Task: estimate the DFT-r2SCAN result for nitrogen-site sulfur neighboring fluorine in an interstitial position in wurtzite GaN (P63mc) (in the q = 0 charge state) (remark: such values missed their lab check, which had only other elements).
Answer: Ga 2p EB(defective) − EB(pristine) in the initial-state picture for an atom 1.9 Å from the defect centre 0.21 eV, initial-state EB(defective) − EB(pristine) for Ga 2p, averaged over 2 atoms 2.2 Å from the defect center 0.45 eV, Ga 2p EB(defective) − EB(pristine) in the initial-state picture for an atom 2.8 Å from the defect centre -0.23 eV, Ga 2p EB(defective) − EB(pristine) in the initial-state picture for an atom 2.9 Å from the defect centre -0.21 eV, Ga 2p EB(defective) − EB(pristine) in the initial-state picture for an atom 3.1 Å from the defect centre 0.04 eV and Ga 2p EB(defective) − EB(pristine) in the initial-state picture for an atom 3.3 Å from the defect centre 0.43 eV

Q: What does DFT-r2SCAN give for oxygen-site arsenic in β-Ga2O3 (net charge +1, at the O lattice position having 3 Ga atoms 1.84 to 1.94 Å away) (remark: such values missed their lab check, which had only other elements)?
A: The initial-state Ga 2p core-level binding energy shift relative to the pristine crystal, averaged over 2 atoms at 2.3 Å from the defect center (lower value of 2 inequivalent site types at that distance) is 0.54 eV, the initial-state chemical shift of the gallium 2p binding energy, referenced to the perfect lattice, for the atom with the higher value of 2 distinct kinds lying 2.3 Å from the centre of the defect is 0.74 eV, the initial-state EB(defective) − EB(pristine) for Ga 2p, averaged over 2 atoms 3.1 Å from the defect center is 0.68 eV and the Ga 2p EB(defective) − EB(pristine) in the initial-state picture for an atom 3.3 Å from the defect centre is 0.76 eV.